DFT results

cubic InNiSb in F-43m was studied in HSE06, where its calculated band gap equals 0.00 eV.
Within rVV10, monoclinic C3N2H4I in C2/m is found to have a calculated band gap of 2.55 eV.
orthorhombic Ta4Ga2C in Pbam was studied in HSE06, where its calculated band gap equals 0.00 eV.
the tetragonal Sc2AgGa2 (100) surface in P4/mbm (13.4 Å thin film) was studied in HSE06, where its calculated band gap equals 0.00 eV.
Within r2SCAN, a (001) film of FeCoNi (roughly 11 angstroms thick, using the ordered phase's crystallographic axes) is found to have a calculated band gap of 0.00 eV.
The (111) surface of Pd6BBi2 in Fm-3m (9.6 Å film) was studied in vdW-DF, where its calculated band gap equals 0.00 eV.
monoclinic Cd4Ge4As3P5 in Cm was studied in r2SCAN, where its calculated band gap equals 0.00 eV.
Within LDA, the (100) surface of ZrTiCu in P4/nmm (4.6 Å film) is found to have a calculated band gap of 0.00 eV.
A sheet of TaSnPtS6 in Cm (2 layers) was studied in HSE06, where its calculated band gap equals 0.00 eV.
the tetragonal MgPt5Pd2 (100) surface in I4/mmm (9.7 Å thin film) was studied in HSE06, where its calculated band gap equals 0.00 eV.
Within HSEsol+SOC, the tetragonal SrRuZnP (100) surface in P4/nmm (11.8 Å thin film) is found to have a calculated band gap of 0.00 eV.
triclinic MgHg2Se2S in P1 was studied in HSE06, where its calculated band gap equals 1.01 eV.
Within M06-2X, Sr3In2As4 in C2/m is found to have a calculated band gap of 2.94 eV.
the monoclinic TaNi5 (100) surface in C2/m (15.2 Å thin film) was studied in r2SCAN, where its calculated band gap equals 0.00 eV.
The (110) surface of MgRuCoGe in F-43m (18.8 Å film) was studied in PBEsol, where its calculated band gap equals 0.00 eV.
Within LDA, the (010) surface of CsInBr3 in P-1 (15.0 Å film) is found to have a calculated band gap of 2.69 eV.
monoclinic LuPdAu3 in Cm was studied in r2SCAN, where its calculated band gap equals 0.00 eV.
WAlO4 in Cmmm was studied in optB86b-vdW, where its calculated band gap equals 0.00 eV.
Within HSEsol+SOC, the triclinic KGeTe3 (001) surface in P-1 (13.0 Å thin film) is found to have a calculated band gap of 0.91 eV.
monoclinic CuHg2GaTeS3 in Cm was studied in r2SCANh, where its calculated band gap equals 0.67 eV.
tetragonal Sc5FeZn4 in P4/mmm was studied in HSE06, where its calculated band gap equals 0.00 eV.
Within MS1, a sheet of HfSHBr in R3m (1 layer) is found to have a calculated band gap of 2.77 eV.
orthorhombic KBa2BiO5 in Immm was studied in vdW-DF3-opt2, where its calculated band gap equals 1.65 eV.
Within HISS, the tetragonal TaMo2 (110) surface in P4/mmm (6.7 Å thin film) is found to have a calculated band gap of 0.00 eV.